Computed values

Formula & Space group & Functional & ⟨d⟩ from the Pt site to its 7 NNs [angstrom] \\
\hline
PtCoNi$_{2}$B$_{4}$ & Pm, no. 6 & GGA-PBEsol & 2.274 \\